Computed values

When one Cl2 molecule in organosilicate glass (SiCOH) with one methyl group to each Si (modelled as Si22C22O33H66) (at one cell's bottleneck, centred 1.33 Å from the nearest atom of the undisturbed glass, closest contact Cl to H 2.53 Å) is calculated with PBE0-D3(BJ) on r2SCAN+rVV10 geometries (remark: not checked against measurements; the glass is a bond-switching model; for the intact gas, which may also react with the glass; a lower path may be missing), the barrier to permeation (highest point of the easiest path through the glass, relative to the free gas) is 0.56 eV and the barrier to diffusion (highest point of the easiest path through the glass, relative to the lowest site) is 0.89 eV.

When one Ne atom in Zr2Al2O7 in non-crystalline form (at one cell's bottleneck, in a ring of 4 Al, 1 Zr and 5 O atoms, centred 0.91 Å from the nearest atom of the undisturbed glass, closest contact Ne to O 2.24 Å) is calculated with r2SCAN on r2SCAN+rVV10 geometries (remark: not checked against measurements; a learned potential made the glass; bonds of the glass change), the barrier to permeation (highest point of the easiest path through the glass, relative to the free gas) is 3.33 eV and the barrier to diffusion (highest point of the easiest path through the glass, relative to the lowest site) is 3.06 eV.

When one H2O molecule in MgSiO3 in non-crystalline form (at one cell's bottleneck, in a ring of 1 Mg, 5 Si and 6 O atoms, centred 1.23 Å from the nearest atom of the undisturbed glass, closest contact H to O 1.51 Å) is calculated with r2SCAN+rVV10 (remark: not checked against measurements; a learned potential made the glass; bonds of the glass change; for the intact gas, which may also react with the glass; one of the path's saddles is unconfirmed, so the barrier may be too low; a lower path may be missing), the barrier to permeation (highest point of the easiest path through the glass, relative to the free gas) is 0.94 eV, the barrier to diffusion (highest point of the easiest path through the glass, relative to the lowest site) is 2.52 eV and the zero-point correction to the barrier to permeation is 0.12 eV.

We ran PBE0-D3(BJ) on r2SCAN+rVV10 geometries on one N2 molecule in amorphous GeSe2 (remark: not checked against measurements; a learned potential made the glass; in some cells the top is approximate, as no saddle converged) and found that its barrier to permeation (highest point of the easiest path through the glass, relative to the free gas, median over 5 cells) is 0.56 eV.

We ran r2SCAN+rVV10 on one triplet O2 molecule in Nb2O5 in non-crystalline form (at one cell's bottleneck, in a ring of 8 Nb and 8 O atoms, centred 1.94 Å from the nearest atom of the undisturbed glass, closest contact O to O 2.37 Å) (remark: not checked against measurements; a learned potential made the glass; bonds of the glass change; the search can miss sites where the gas takes an electron or reacts; a lower path may be missing) and found that its barrier to permeation (highest point of the easiest path through the glass, relative to the free gas) is 1.82 eV and its zero-point correction to the barrier to permeation is 0.05 eV.

We ran PBE0-D3(BJ) on r2SCAN+rVV10 geometries on one NH3 molecule in amorphous SiO_x (x = 1.75) in a supercell of composition Si40O70 (at one cell's bottleneck, in a ring of 7 Si and 6 O atoms, centred 2.39 Å from the nearest atom of the undisturbed glass, closest contact H to O 2.02 Å) (remark: not checked against measurements; the glass is a bond-switching model) and found that its barrier to permeation (highest point of the easiest path through the glass, relative to the free gas) is 0.35 eV and its barrier to diffusion (highest point of the easiest path through the glass, relative to the lowest site) is 1.04 eV.

When one Ar atom in Hf2Si2O5N2 in non-crystalline form (at one cell's bottleneck, in a ring of 2 Hf, 4 Si, 2 N and 4 O atoms, centred 1.83 Å from the nearest atom of the undisturbed glass, closest contact Ar to O 2.43 Å) is calculated with r2SCAN on r2SCAN+rVV10 geometries (remark: not checked against measurements; a learned potential made the glass), the barrier to permeation (highest point of the easiest path through the glass, relative to the free gas) is 3.25 eV and the barrier to diffusion (highest point of the easiest path through the glass, relative to the lowest site) is 2.90 eV.

We ran r2SCAN on r2SCAN+rVV10 geometries on one NH3 molecule in B- and P-doped silica glass with B:P:Si = 3:2:14 (simulated as Si28B6P4O75) (at one cell's bottleneck, in a ring of 9 Si, 1 B, 2 P and 12 O atoms, centred 2.25 Å from the nearest atom of the undisturbed glass, closest contact H to O 2.10 Å) (remark: not checked against measurements; the glass is a bond-switching model; the barrier is only a lower bound for its path; a lower path may be missing) and found that its barrier to permeation (highest point of the easiest path through the glass, relative to the free gas) is 0.33 eV and its barrier to diffusion (highest point of the easiest path through the glass, relative to the lowest site) is 1.55 eV.

We ran PBE0-D3(BJ) on r2SCAN+rVV10 geometries on one Ar atom in amorphous Ta3N5 (at one cell's bottleneck, in a ring of 5 Ta and 5 N atoms, centred 1.78 Å from the nearest atom of the undisturbed glass, closest contact Ar to N 2.44 Å) (remark: not checked against measurements; a learned potential made the glass; bonds of the glass change; a lower path may be missing) and found that its barrier to permeation (highest point of the easiest path through the glass, relative to the free gas) is 5.51 eV.

We ran r2SCAN+rVV10 on one triplet O2 molecule in Na2Si2O5 in non-crystalline form (at one cell's bottleneck, in a ring of 4 Na, 2 Si and 6 O atoms, centred 1.42 Å from the nearest atom of the undisturbed glass, closest contact O to O 2.56 Å) (remark: not checked against measurements; a learned potential made the glass; bonds of the glass change; the search can miss sites where the gas takes an electron or reacts) and found that its barrier to permeation (highest point of the easiest path through the glass, relative to the free gas) is 0.77 eV, its barrier to diffusion (highest point of the easiest path through the glass, relative to the lowest site) is 1.08 eV and its zero-point correction to the barrier to permeation is 0.04 eV.

We ran PBE0-D3(BJ) on r2SCAN+rVV10 geometries on one Xe atom in amorphous SiBCN network in which 8% of the atoms are hydrogen (simulation cell Si28B24N54C8H10) (at one cell's bottleneck, in a ring of 8 Si, 3 B and 11 N atoms, centred 1.71 Å from the nearest atom of the undisturbed glass, closest contact Xe to H 2.51 Å) (remark: not checked against measurements; the glass is a bond-switching model) and found that its barrier to permeation (highest point of the easiest path through the glass, relative to the free gas) is 3.01 eV.

When one Kr atom in LaAlO3 in non-crystalline form (at one cell's bottleneck, in a ring of 5 Al and 5 O atoms, centred 1.62 Å from the nearest atom of the undisturbed glass, closest contact Kr to O 2.56 Å) is calculated with rev-vdW-DF2 on r2SCAN+rVV10 geometries (remark: not checked against measurements; a learned potential made the glass; bonds of the glass change; a lower path may be missing), the barrier to permeation (highest point of the easiest path through the glass, relative to the free gas) is 4.27 eV.